First-principles data

r2SCAN ΔSCF on r2SCAN+rVV10 geometries gives a surface O atom (bonded to H and 2 La, and to Al of the adsorbate; 0.2 Å above the adsorbate-free surface's top heavy atom) beside the adsorbed product of the step O-H* + AlMe3 → O-AlMe2* + CH4 on (0001)-oriented hexagonal La2O3 with a hydroxylated surface carrying 10.0 OH sites per nm² (coverage 0.83 per nm²) (remark: its lab check passed, but had no case like this; one of several forms of this termination; the surface is metastable, as it has a lower form; the substrate's O line converged slowly; the product may have lower forms; a little less sure, as it converged slowly) an O 1s core-level shift with respect to the substrate line of 3.38 eV and an O 1s final-state shift vs. the substrate line of 1.66 eV.

r2SCAN ΔSCF on HSE06 geometries gives an O atom (bonded to 4 Hf at 2.15 to 2.27 Å; 2.5 Å from the defect's centre; 1.3 Å into the amorphous HfO2 from the SiO2/HfO2 interface nearest the channel's upper face) at an O vacancy (charge 0; 1.0 Å into the amorphous SiO2 from the SiO2/HfO2 interface nearest the channel's upper face) in a stack of (110) silicon with HfO2 over an interlayer of SiO2 (remark: atoms' shifts narrowly missed their lab check; one small model of the interface; includes this model's interface dipole) an O 1s XPS peak shift on the binding-energy scale, measured from the mean position inside the defect-free amorphous SiO2 covering the top of the channel of -1.19 eV.

LAK ΔSCF on r2SCAN geometries predicts that an O atom (neighbours Ga at 2.00 Å (which has 6 O), In at 2.09 Å (6 O), In at 2.14 Å (6 O), In at 2.24 Å (6 O)) in amorphous oxide of In and Ga in the atomic ratio 2:1 (defect-free, quenched sample 3) (remark: not checked against measurements; a learned potential made the glass) has an O 1s binding energy relative to the average for oxygen in the defect-free film of -0.38 eV.

HSE06 ΔSCF on r2SCAN geometries predicts that the O atom (of those within 4 Å) whose 1s level changes most at an O vacancy holding two H (charge 0) in amorphous oxide of In and Ga in the atomic ratio 3:1 (remark: not checked against measurements; a learned potential made the glass) has an average O 1s chemical shift from the mean oxygen binding energy in the defect-free film (8 sites) of -0.25 eV, a XPS binding-energy shift of O 1s from the oxygen average in the defect-free film (lowest value among 8 sites) of -0.61 eV, an O 1s core-level binding energy shift relative to the O average in the defect-free film (maximum over 8 sites) of 0.22 eV and a 1σ scatter in ΔE_B(O 1s) over 8 sites of 0.28 eV.

PBEsol ΔSCF on r2SCAN+rVV10 geometries gives an O atom (in C5H9O2; bonded to C, and to Si of the surface; accepting an H bond from O) of reacted acetylacetone (enol) (turned into C5H9O2 (with H from the slab, on Si)) on α-cristobalite SiO2(101) (Si-H density 4.9 nm⁻²) (coverage 0.61 per nm²) (remark: not checked against measurements; other products may be lower) an O 1s XPS chemical shift from O bound to C in gas-phase acetylacetone (Hacac) of 0.29 eV.

PBEsol ΔSCF on r2SCAN geometries gives the B–H complex (B_Be–H_i) in α-beryllium oxide (charge 0, atom: O with 3 Be at 1.57 Å, 2.4 Å from the defect) (remark: such values missed their lab check) an O 1s core-electron binding energy shift (ΔCEBE) relative to the pristine lattice of -1.37 eV.

r2SCAN ΔSCF on r2SCAN+rVV10 geometries gives an O atom (bonded to C and Al; accepting an H bond from N) of intact adsorbed AlMe2(OiPr) on Si(100)-(2×1), with one NH2 and one H on each dimer, and every NH2 on the same side of the row (coverage 0.85 per nm²) (remark: not checked against measurements) an O 1s XPS chemical shift vs. the O atom bonded to C and Al in gas-phase dimethylaluminium isopropoxide (DMAI) of -2.13 eV, an initial-state part of the O 1s shift (relative to O bonded to C and Al in gaseous AlMe2(OiPr)) of -0.73 eV and a final-state (screening) part of the O 1s shift (relative to O bonded to C and Al in gaseous AlMe2(OiPr)) of -1.40 eV.

PBEsol ΔSCF on r2SCAN geometries predicts that the Zn–vacancy complex (ZnCu–VO) in cuprite (cuprous oxide) (charge +1, atom: O with 3 Cu at 1.86 to 1.87 Å and 1 Zn at 1.93 Å, 1.9 Å from the defect) (remark: such values missed their lab check; less sure, as charge may have moved towards the hole) has an O 1s core-electron binding energy shift (ΔCEBE) relative to the pristine lattice of 0.37 eV.